At the r2SCAN+rVV10 level, a (011)-oriented Hg$_8$Zn$_3$FeTe$_{12}$ surface (P1) shows a surface energy of 0.3 J/m².